crystal & system & method & remark & ΔSBH for electrons (positive = increase in effective work function) [eV] \\
\hline
carbon interstitial in an amorphous Al$_{2}$O$_{3}$ capacitor stack with Ru(0001) electrodes & 1.1 Å from the outermost atomic plane of the electrode at interface 1, 10.5×10¹³ cm⁻² & DFT (r2SCAN) & one site in one model; only its sign was checked against measurements & 0.05 \\
Hf-for-Al substitution in the Mo(110)/a-Al$_{2}$O$_{3}$/Mo(110) stack (excess O: 6.2 nm⁻²) & 2.3 Å off the electrode's outermost plane at interface 1, site: 5 O, 8.9×10¹³ per cm² & DFT (r2SCAN) & one site in one model; only its sign was checked against measurements & -0.06 \\